Calculated properties

HfZrCO [P3m1] by PBEsol -> lowest optical-branch frequency at the BZ center (negative for an imaginary mode) 158.3 1/cm, ρ<sub>ab</sub> (phonon-limited, 300 K) 55.81 uOhm cm, c-axis ρ<sub>e</sub>-ph at 300 K 29.50 uOhm cm, λ 0.450, mean free path of electrons at 300 K 6.141 nm
RuAg intermetallic [No. 166] by r2SCAN -> lowest optical-branch frequency at the BZ center (negative for an imaginary mode) 100.9 1/cm